Ba2ZrTaO6 (space group P4/mmm, #123) by MACE-MPA-0 (machine-learned potential) → bulk modulus K 152 GPa
LaYTaNbO8 (space group P2, #3), biaxially strained by -0.75% in the (001) plane by GGA-PBE → hole conductivity effective mass (directional harmonic mean) 1.902 m₀, strain energy per atom 1.061 meV atom⁻¹, avg. in-plane stress (+ = tension) -1.720 GPa
PdZnPb8 (space group C222, #21), biaxially strained by +0.8% in the (010) plane by PET-OMAD-S (machine-learned potential) → average volume per atom 27.8 Å^3/atom
L12 PdAu3, +3% axial strain in the [001] direction by GGA-PBEsol → mean density of states in a window of roughly ±0.2 eV centred on E_F 0.332 states/eV per atom, strain energy per atom 2.716 meV atom⁻¹, σ (uniaxial, tension positive) 1.800 GPa
HfNi2Si2 (space group I4/mmm, #139), biaxially strained by +2.4% in the (001) plane, cell otherwise fixed by PBE+SOC → calculated energy gap 0.00 eV
LaLuAl2O6 (space group P4/mmm, #123), at a pressure of 5 GPa by r²SCAN (remark: doubtful) → hole conductivity effective mass (directional harmonic mean) 0.862 m₀
As, two-dimensional (2D) nanosheet, ε_yy = +3%, other strain components zero, y in-plane and ⊥ shortest lattice vector by revTPSS (remark: doubtful) → CBM effective mass 0.40 m₀
ordered Ga0.5Al0.5As (space group P3m1, #156), lattice parameters set to GaAlP2 values by HSE06@PBE → calculated energy gap 1.89 eV